{"compound": "TaTe2 (tantalum telluride)", "space_group": "P63/mmc", "method": "DFT-LDA", "compression modulus [GPa]": 43}
{"compound": "calcium ferrite-type Al2CaO4", "method": "G₀W₀@r²SCAN, before the exciton", "calculated G0W0 band gap without excitonic effects [eV]": 8.37}
{"compound": "ZrRh2Cu intermetallic", "space_group": "P4/mmm", "method": "r²SCAN", "cell volume per atom [Å3/atom]": 14.8}
{"compound": "K2NaInSb2", "space_group": "Cmce", "method": "HSE", "formation energy per atom [eV per atom]": -0.56}
{"compound": "Sc5O6 (scandium oxide)", "space_group": "C2/m", "system": "(10-1)-oriented surface", "method": "r²SCAN+rVV10", "work function φ [eV]": 2.20}
{"compound": "Nd4SmN4 (neodymium samarium nitride)", "space_group": "C2/m", "method": "r²SCAN", "remark": "4f moments left out", "total magnetic moment per atom [Bohr magnetons per atom]": 0.05}
{"compound": "Pt2PdSi", "space_group": "Cmcm", "system": "(113) surface", "method": "r²SCAN", "work function φ [eV]": 5.11}
{"compound": "keatite (SiO2)", "system": "Al_Si", "method": "the study of a defect (r²SCAN, against HSE06's band edges, with one trapped carrier's self-interaction removed)", "formation energy of the defect with the Fermi level at mid-gap, under growth conditions that favour it [eV]": 0.48}